DFT results

TASK gives B on C's site near the interface of SiO2 on 4H-SiC(11-20) (2.2 Å into the 4H-SiC from interface 1) (remark: one site in one model; one charge is only metastable; includes a wider rearrangement of the stack; the same calculation in HSE06 missed its lab check) a position of the +3/+2 charge transition level relative to the valence-band maximum of 4H-SiC of -0.23 eV and a position of the +2/+1 charge transition level relative to the valence-band maximum of 4H-SiC of -0.31 eV.